{"compound": "BaMg2Pb3S6", "space_group": "C2/m", "method": "r²SCAN", "CBM effective mass [m_0]": 0.33}